DFT results

We ran harmonic transition-state theory on RPBE//rev-vdW-DF2 on the elementary step CHCCHCHCC* + * → CCHCHCC* + CH* on Ru(10-11) and found that its log10(k_f/s⁻¹) at 200 °C is 4.6, its log10(k_f/s⁻¹) at 300 °C is 6.2, its log10(k_f/s⁻¹) at 400 °C is 7.3 and its log10 of the site-normalized backward rate constant in s⁻¹ at unit coverages, 300 °C is -0.3. When conversion of the ring species cyclo[C(CH3)CH2CH2CH2CH2CH]* to cyclo[C(CH3)CH2CH2CH2CHCH]* with release of H* onto Mo(110) is calculated with harmonic transition-state theory on rev-vdW-DF2 (remark: this method missed its lab check on barriers), the log10(k_f/s⁻¹) at 200 °C is 12.6, the log10(k_f/s⁻¹) at 300 °C is 12.7, the log10(k_f/s⁻¹) at 400 °C is 12.8, the log10 of the site-normalized backward rate constant in s⁻¹ at unit coverages, 300 °C is 6.7 and the log10 of the reaction probability per incident gas molecule at 300 °C is 0.0.